Calculations on the reaction SiH2* → SiH* + H* (decomposition of an adsorbed fragment; the group's H moves to a surface Ge atom that is bonded to its site) bridging neighbouring atoms of two dimers in one row (Ge and Ge) on otherwise clean Ge(001)-2×1, strained by −3.0% in its plane (2.41 nm² cell) with rev-vdW-DF2//r2SCAN+rVV10 (remark: r2SCAN+rVV10 missed its lab check on barriers; a state with two lone dangling bonds may have a lower, spin-polarized form) yield an energy barrier of 1.11 eV and an energy barrier of the reverse step of 0.59 eV.

Calculations on Hf on Si's site next to Hf on Si's site in β-Si3N4 (space group P63/m) (charge -1, spin 1/2, about C1 symmetry, nucleus: N with 2 Si at 1.67 to 1.68 Å and 1 Hf at 2.02 Å, 2.02 Å from the atom with the most spin) with DD-PBE0 on HSE06 geometries yield an a<sub>iso</sub>(¹⁴N) of 8.21 MHz, a nitrogen-14 anisotropic hyperfine parameter (A∥ − a)/2 of 1.90 MHz, an e²Qq/h (¹⁴N) of 1.45 MHz and a site spin magnetisation (Voronoi-cell integration) of 0.058 electrons.

With one-shot HSE06 on r2SCAN+rVV10 orbitals and geometries, we obtain for a free-standing (111) film of 6 cation layers cut from cubic (fluorite, Fm-3m) CeO2 (1×2 cell, bare, doped with 1 Zr for Ce per 102 Å² cell, dopants in the second cation layer) (remark: not checked against measurements) a solution energy (taking up monoclinic ZrO2 and giving off fluorite CeO2) of 0.618 eV per Zr.

With ωB97M-V/SMD//B3LYP-D4 with 12 explicit outer waters, we obtain for aqueous [Pt(C2H4NO2)(OH)3(H2O)] (octahedral, singlet, ligand bound by 1 amine N and 1 carboxyl O; ligand, in any protonation state: glycinate) a total outer-water charge (IAO) of -0.10 e.

With DFT (r2SCAN), we obtain for Fe<sub>C</sub> in 4H-SiC (space group No. 186) (4H, quasi-cubic C site (k), defect charge +1, 1 unpaired electron, Fe relaxed away from the site, vacancy–interstitial-like) an off-centre shift of iron relative to the lattice site of 1.11 Å.

With r2SCAN ΔSCF, we obtain for a Ga atom (neighbours O at 1.85, 1.87 and 1.87 Å; H at 1.61 Å; nearest metal Zn at 2.87 Å; 1.61 Å from the defect) at an O vacancy holding one H (charge +1; as H on metal; the missing O was bonded to 2 Ga and 2 Zn; nearest metals Zn at 1.7 Å, Ga at 1.9 Å, Ga at 2.3 Å, Zn at 2.4 Å and Ga at 3.4 Å) in amorphous In-Ga-Zn oxide (In:Ga:Zn = 1:3:2) (remark: not checked against measurements; a learned potential made the glass; without the cell's charged background, about 0.2 eV higher per unit of positive charge) a gallium 2p core-level binding energy minus its mean value in the film without defects of 0.20 eV.

Calculations on Mo(PF<sub>3</sub>)<sub>6</sub>_ad on the Si termination of tetragonal MoSi<sub>2</sub>(112) already bearing H adatoms at an areal density of 2.4 nm⁻² (surface cell area 1.65 nm²) with rev-vdW-DF2 (remark: this method missed its lab check on clean surfaces) yield an adsorption energy, with more negative values meaning stronger binding of -0.55 eV and a ΔE<sub>ads</sub> relative to the clean surface (positive = weaker adsorption) of -0.03 eV.

Calculations on the reaction F(g) → F(surface) on initially bare Si(111), with adatoms and rest atoms (2×2), after adsorbing 15.6 F per nm² (1.53 nm² cell) with HSE06//r2SCAN+rVV10 (remark: r2SCAN+rVV10 missed its lab check on metals; a rebuilt layer, which a real surface needn't reach) yield a mean energy change of the reaction on going from zero to this coverage of -5.12 eV.

With transition-state theory on r2SCAN+rVV10, we obtain for the reaction Si-O + HCl → Si-Cl + H-O of one molecule with one Si-O bond in Si<sub>40</sub>O<sub>40</sub>N<sub>18</sub>C<sub>10</sub>H<sub>14</sub> model of amorphous SiOCN with 11 at.% hydrogen (for one 1.66 Å bond taken as typical, with O (2-fold coordinated by Si, bond angle 120°) displaced from the attacked Si (coordinated to 2 O, 1 N and 1 C)) (remark: not checked against measurements; the glass is a bond-switching model; may be several orders of magnitude too high; the highest of 2 saddles; rough, as the saddle's unstable mode wasn't resolved; no tunnelling or back reaction) a log₁₀ k (k in s⁻¹, from the reactant complex, 25 °C) of -25.4 and a log₁₀ of the pseudo-first-order rate constant per bond in s⁻¹, in equilibrium with gas at 1 bar and 25 °C of -31.8.

With rev-vdW-DF2, we obtain for the reaction Ru(acac)* → Ru(CH3C(O)CHC(CH2)O)* + H* on Al/Ru-terminated RuAl(110) (acac: acetylacetonate) a d<sub>TS</sub>(C-H), breaking bond of 1.44 Å, an abs(ν<sub>imag</sub>) at the TS, rigid slab of 727 cm⁻¹, a net atomic Bader charges summed over the adsorbate in the transition state of -1.41 e and a ΔZPE‡ (forward) of -0.16 eV.

Calculations on an atomic N overlayer on Ru(10-10) (4.3 at./nm² of N) with rev-vdW-DF2 (remark: this method missed its lab check on pure metals) yield a mean adsorption energy per N atom, N taken from gaseous NH<sub>3</sub> minus 3/2 H<sub>2</sub>, negative if exothermic of 0.13 eV.

With HSE06 on r2SCAN geometries, we obtain for an O atom (neighbours Ga at 1.82 Å (which has 4 O), Ga at 1.96 Å (3 O), In at 2.10 Å (5 O); 2.35 Å from the defect) at an O vacancy (charge 0; the missing O was bonded to 1 In and 2 Ga; nearest metals Ga at 1.5 Å, In at 1.9 Å, Ga at 2.4 Å, In at 3.2 Å and Ga at 3.6 Å) in amorphous InGaO_x (In/Ga = 1/2) (remark: such values missed their lab check; a learned potential made the glass) a ¹⁷O quadrupolar coupling constant C_Q of 4.97 MHz and an EFG asymmetry parameter η of 0.28.

With DFT (r2SCAN), we obtain for interstitial O near the a-HfO<sub>2</sub>/a-InGaZn<sub>4</sub>O<sub>7</sub> interface (1.0 Å inside a-InGaZn<sub>4</sub>O<sub>7</sub> from interface 2, coordinated by 2 O (q = +2) or by 2 Hf and 1 Zn (q = -2), E<sub>F</sub> = E<sub>V</sub> of a-InGaZn<sub>4</sub>O<sub>7</sub>, O<sub>2</sub> molecule reference) (remark: one site in one model; the defect moves or rebonds away from this site; not checked against measurements) a defect formation energy in charge state 0 of 0.63 eV.

Calculations on randomly placed Ga atoms on Cu sites in Cu (space group No. 225) (2.9 for every 100 atomic sites of the perfect crystal) with r2SCAN on PBEsol geometries yield an approximate Cu share of the projected DOS at the Fermi level of 97 % and an approximate Ga share of the projected DOS at the Fermi level of 3 %.

Calculations on Pt<sub>Al</sub> in sapphire (Al<sub>2</sub>O<sub>3</sub>) (net magnetization 1 μB (q = -2), 0 μB (q = -3)) with DFT (r2SCAN) (remark: one charge is never the lowest (negative U); such values missed their lab check) yield a full width at half maximum of the emission band at 0 K for hole capture at charge -3 of 0.60 eV.

Calculations on the reaction H2O* → OH* + H* on Rh(211) precovered with 1.7 hfac per nm² (1.78 nm² cell, hfac: hexafluoroacetylacetonate) with harmonic transition-state theory on RPBE//rev-vdW-DF2 (remark: the layer has a lower arrangement that the search missed; counts from the reactant's rearranged layer; the search may have missed a lower arrangement of the layer; any barrier to entering the layer is left out) yield a log10(s<sub>r</sub>) at 300 °C, with s<sub>r</sub> the reactive sticking coefficient without blocking by the layer of -7.3.

With DD-RSH-CAM, we obtain for K<sub>In</sub> in ordered In<sub>0.25</sub>Al<sub>0.75</sub>As (space group No. 215) (alloy with ordered site occupancies) a transition level ε(0/+1) measured from the VBM of 0.51 eV, a transition level ε(0/+1) measured down from the CBM of 1.74 eV, a transition level ε(-1/0) measured from the VBM of 0.90 eV, a transition level ε(-1/0) measured down from the CBM of 1.36 eV, a transition level ε(-2/-1) measured from the VBM of 1.24 eV and a transition level ε(-2/-1) measured down from the CBM of 1.01 eV.

Calculations on a free-standing 0.93 nm thick (0001) film of Ti (space group No. 194) (number of atomic layers: 4, T: 300 K, transport axis: [1-100]) with DFT (r2SCAN) (remark: not checked against measurements; the relaxation wasn't fully converged; magnetic here, unlike the bulk, perhaps spuriously; functionals differ widely on its moments; very sensitive to the Fermi level) yield a G<sub>ball</sub>/W of 5.77 G₀/nm, a G<sub>ballistic</sub>/A of 0.482 ×10¹⁵ S/m², a specific ballistic conductance (G/A) divided by its bulk value of 0.810, a bulk-normalized conductivity (CRTA, same τ as bulk) of 0.668 and a relative contribution of the majority spin channel to the total ballistic conductance of 72 %.

With DD-RSH-CAM, we obtain for Ta on In's site in In3AlAs4 (space group P-43m) (an ordered alloy) an emission FWHM at 300 K for electron capture in charge state +2 of 0.19 eV.

Calculations on the aqueous cleavage of the Si-N bond of Si(NH2)(OH)2-N(SiH3)2 (a cluster model of silicon nitride) by water (helped by NH3) (3 further explicit waters, etchant at 1 mol/L, associative path) with B3LYP-D4/C-PCM (remark: this method missed its lab check; ωB97M-V's Si-N barriers are far below those from measured etch rates) yield a free energy rise between the two structures that determine the ωB97M-V barrier (25 °C) of 68.7 kJ/mol.

Calculations on the gas-phase dissociative electron attachment e⁻ + SiMe3(iBu) → SiMe2(iBu)⁻ + CH3 with CCSD(T)//ωB97X-D3(BJ) (remark: not checked against measurements) yield a reaction threshold energy from thermochemistry at 0 K of 2.89 eV.

Calculations on P<sub>N</sub> in AlN (net magnetization 1 μB (q = +3), 0 μB (q = +2)) with HISS (remark: the same atoms are lower as another defect; such values missed their lab check) yield a vertical photoluminescence energy for electron capture at charge +3 of 4.97 eV and a vertical absorption energy for exciting a valence band electron to the defect at charge +3 of 1.65 eV.

With DFT (r2SCAN), we obtain for the 13 O atoms (those within 4 Å of the defect) at an O vacancy holding one H (charge -1; as H on metal; the missing O was bonded to 3 Ga; nearest metals Ga at 1.5 Å, Ga at 1.8 Å, Ga at 2.2 Å, Ga at 3.3 Å and Ga at 3.4 Å) in glassy Ga<sub>2</sub>O<sub>3</sub> (remark: not checked against measurements; a learned potential made the glass; metals trap two of the electrons; without the cell's charged background, about 0.2 eV higher per unit of positive charge) an initial-state contribution to the mean oxygen 1s binding-energy shift from the same atoms in the absence of the defect of -0.14 eV.

Calculations on the gas-phase ion-pair formation e⁻ + Pt(CO)2(NCMe) → Pt(CO)2⁻ + MeCN⁺ + e⁻ (NCMe: acetonitrile) with CCSD(T)//ωB97X-D3(BJ) (remark: not checked against measurements) yield a reaction threshold energy from thermochemistry at 0 K of 11.62 eV.